DFT results

- dhcp Au: PET-OMat-S (machine-learned potential) shear modulus (Hill average) 9.87 GPa, Young's modulus (Hill average) 28.90 GPa, elastic constant C11 149.0 GPa, elastic constant C12 132.4 GPa, elastic constant C13 120.6 GPa, elastic constant C33 146.4 GPa [observed: Au (Fm-3m): shear modulus 27 GPa (approximate value), Young's modulus 82.7 GPa (298 K)]
- HfNbCN (space group P3m1): PBEsol resistivity at 300 K 24 μΩ cm